Calculated properties

We ran r²SCAN+rVV10 on rev-vdW-DF2 geometries on an ordered monolayer of the alcohol C4H10O (R-OH → RO* + ½ H2, R = butyl) on unmodified copper (111) (3.64 molecules per square nanometre, with 1 in the computational cell) (remark: this kind of calculation missed its lab check; such changes were mostly too negative) and found that its coating-induced work function change is -1.54 eV.

When an ordered monolayer of the amine C18H39N (R-NH2 → RNH2*, R = octadecyl) on unmodified cobalt (0001) (3.81 molecules per square nanometre, with 1 in the computational cell) is calculated with optB88-vdW on rev-vdW-DF2 geometries (remark: this kind of calculation missed its lab check; such changes were mostly too negative; noisy by about 0.05 eV), the coating-induced work function change is -2.57 eV.

We ran BEEF-vdW on rev-vdW-DF2 geometries on an ordered monolayer of the thiol C12H10S (R-SH → RS* + H*, R = biphenyl-4-yl, H* on a surface anion) on clean monoclinic HfO2(-111) (4.58 molecules per square nanometre, with 2 in the computational cell) (remark: this kind of calculation missed its lab check; such changes were mostly too negative; protons moved, so the layer isn't quite the equation's product) and found that its coating-induced vacuum level shift without band bending is -1.06 eV.

When an ordered monolayer of the alkyne C6H10 (R-C≡CH → RCC* + ½ H2, R = butyl) on unmodified TiN (100) surface (3.74 molecules per square nanometre, with 1 in the computational cell) is calculated with rev-vdW-DF2 (remark: this kind of calculation missed its lab check; such changes were mostly too negative), the coating-induced work function change is 0.44 eV.